Simulation summary

Calculations on NdFeTe3 (Pnma) with r2SCAN+rVV10 yield a formation energy per atom of -0.8 eV/atom. With r2SCAN, we obtain for the (112̄3) Ti₅Mn₂Pd₃ surface (#166) an E_surf of 1.8 J/m².